First-principles data

formula	system	method	remark	ΔE_seg from the slab center, negative if favorable [eV per Sc]
freestanding ZrO2 membrane with (100) faces and 6 cation layers, derived from the polar oIII polymorph (Pca2_1)	polar c direction, nothing adsorbed, each 51 Å² 1×2 cell with 1 O vacancy and 2 Sc in place of Zr, Sc in the second cation plane from the top	r2SCAN+rVV10	this method missed its lab check; includes a move of the O vacancy to the surface; includes a rearrangement of a face with the dopants in the middle	-0.168